First-principles data

harmonic transition-state theory on rev-vdW-DF2 gives the reaction EtCpH* → (EtCp)* + H* on Ru/Si-terminated CsCl-type RuSi(110) (EtCpH: 1-ethylcyclopentadiene) (remark: this method missed its lab check on barriers) a decadic logarithm of the forward rate coefficient in s⁻¹ at 200 °C of 6.1, a decadic logarithm of the forward rate coefficient in s⁻¹ at 300 °C of 7.4, a decadic logarithm of the forward rate coefficient in s⁻¹ at 400 °C of 8.4, a log10 of the reverse reaction rate per site in s⁻¹ at unit coverages and 300 °C of 7.5 and a common logarithm of the reaction probability per molecule striking the surface from the gas at 300 °C of -0.1.
harmonic transition-state theory on RPBE//rev-vdW-DF2 gives *MoBr$_4$ + *SiCl$_3$ → *MoBr$_3$ + *SiBrCl$_3$ on Si-terminated Mo$_3$Si(110) a log10 of the forward rate constant in s⁻¹ at 200 °C, per site at unit coverages of 2.4, a log10 of the forward rate constant in s⁻¹ at 300 °C, per site at unit coverages of 4.2 and a log10 of the forward rate constant in s⁻¹ at 400 °C, per site at unit coverages of 5.4.